Q: What does PBE0 give for Ga3F8 [C2/c]?
A: The calculated band gap is 4.55 eV.

Q: What does the study of doping limits (r2SCAN, against HSE06's band edges) give for KNa2As [#225]?
A: The n-type doping limit below the conduction-band bottom is 0.59 eV.